First-principles data

Within r2SCAN, Nb2Ta2KO6 [P4/mmm] is found to have a net magnetization of 0.00 μB per atom.